First-principles data

RbLiCu2Cl4 (#23) | r2SCAN+rVV10 shifted to the HSE06 gap | long-wavelength refractive index 1.73 | high-frequency dielectric constant ε∞ 3.01 | index of refraction n for 589 nm light 1.77 | optical birefringence (λ → ∞) 0.018 | 589 nm birefringence 0.017 | constringence 31
BeCdSn2As4 (#82) | r2SCAN+rVV10 shifted to the HSE06 gap | long-wavelength refractive index 3.47 | high-frequency dielectric constant ε∞ 12.1 | index of refraction n for 589 nm light 4.18 | optical birefringence (λ → ∞) 0.050 | 589 nm birefringence 0.149 | energy at which direct absorption first reaches 1 per micrometre 0.93 eV
MgTa2(P2O7)3 (#14) | r2SCAN shifted to the HSE06 gap | long-wavelength refractive index 1.68 | high-frequency dielectric constant ε∞ 2.83 | index of refraction n for 589 nm light 1.71 | optical birefringence (λ → ∞) 0.035 | 589 nm birefringence 0.038 | constringence 40
NaInGeSe4 (#82) | r2SCAN+rVV10 shifted to the HSE06 gap | long-wavelength refractive index 2.47 | high-frequency dielectric constant ε∞ 6.10 | index of refraction n for 589 nm light 2.67 | optical birefringence (λ → ∞) 0.144 | 589 nm birefringence 0.153 | energy at which direct absorption first reaches 1 per micrometre 2.81 eV
C17H11NO (#2) | r2SCAN+rVV10 shifted to the HSE06 gap | long-wavelength refractive index 1.95 | high-frequency dielectric constant ε∞ 3.80 | index of refraction n for 589 nm light 2.09 | optical birefringence (λ → ∞) 0.683 | 589 nm birefringence 0.910 | energy at which direct absorption first reaches 1 per micrometre 2.92 eV
AgPtGaO4 (#74) | r2SCAN shifted to the HSE06 gap | long-wavelength refractive index 2.41 | high-frequency dielectric constant ε∞ 5.79 | index of refraction n for 589 nm light 2.59 | optical birefringence (λ → ∞) 0.172 | 589 nm birefringence 0.193 | energy at which direct absorption first reaches 1 per micrometre 2.68 eV
TlSr2Al2F11 (I4/mmm) | r2SCAN shifted to the HSE06 gap + SOC | long-wavelength refractive index 1.51 | high-frequency dielectric constant ε∞ 2.27 | index of refraction n for 589 nm light 1.52 | optical birefringence (λ → ∞) 0.002 | 589 nm birefringence 0.003 | constringence 62
Nb3SeBr7 (#156) | r2SCAN+rVV10 shifted to the HSE06 gap | long-wavelength refractive index 2.66 | high-frequency dielectric constant ε∞ 7.06 | index of refraction n for 589 nm light 2.67 | optical birefringence (λ → ∞) 0.324 | 589 nm birefringence 0.616 | energy at which direct absorption first reaches 1 per micrometre 1.56 eV
Tl5AtF8 (#82) | r2SCAN shifted to the HSE06 gap | long-wavelength refractive index 1.93 | high-frequency dielectric constant ε∞ 3.71 | index of refraction n for 589 nm light 1.99 | optical birefringence (λ → ∞) 0.068 | 589 nm birefringence 0.075 | constringence 19
Na4CuPoO6 (#15) | r2SCAN shifted to the HSE06 gap | long-wavelength refractive index 1.94 | high-frequency dielectric constant ε∞ 3.77 | index of refraction n for 589 nm light 2.03 | optical birefringence (λ → ∞) 0.142 | 589 nm birefringence 0.174 | energy at which direct absorption first reaches 1 per micrometre 2.99 eV
GdNbO4 (C2/c) | r2SCAN shifted to the HSE06 gap | long-wavelength refractive index 2.12 | high-frequency dielectric constant ε∞ 4.50 | index of refraction n for 589 nm light 2.17 | optical birefringence (λ → ∞) 0.103 | 589 nm birefringence 0.113 | constringence 36
Tl4Tb3YS8 (#166) | r2SCAN+rVV10 shifted to the HSE06 gap | long-wavelength refractive index 2.58 | high-frequency dielectric constant ε∞ 6.65 | index of refraction n for 589 nm light 2.75 | optical birefringence (λ → ∞) 0.074 | 589 nm birefringence 0.093 | energy at which direct absorption first reaches 1 per micrometre 3.24 eV
TlWBr3Cl3 (#8) | r2SCAN+U+rVV10 shifted to the HSE06 gap | long-wavelength refractive index 2.31 | high-frequency dielectric constant ε∞ 5.32 | index of refraction n for 589 nm light 2.62 | optical birefringence (λ → ∞) 0.168 | 589 nm birefringence 0.916 | energy at which direct absorption first reaches 1 per micrometre 1.49 eV
Mn5(AsO4)3Cl (#176) | r2SCAN+U shifted to the HSE06 gap | long-wavelength refractive index 1.86 | high-frequency dielectric constant ε∞ 3.44 | index of refraction n for 589 nm light 1.89 | optical birefringence (λ → ∞) 0.019 | 589 nm birefringence 0.019 | constringence 38
CoP3O9 (#56) | r2SCAN+U shifted to the HSE06 gap | long-wavelength refractive index 1.70 | high-frequency dielectric constant ε∞ 2.90 | index of refraction n for 589 nm light 1.76 | optical birefringence (λ → ∞) 0.077 | 589 nm birefringence 0.093 | constringence 15
Ag3V4O12 (#1) | r2SCAN shifted to the HSE06 gap | long-wavelength refractive index 3.08 | high-frequency dielectric constant ε∞ 9.49 | index of refraction n for 589 nm light 2.63 | optical birefringence (λ → ∞) 1.079 | 589 nm birefringence 0.485 | energy at which direct absorption first reaches 1 per micrometre 0.81 eV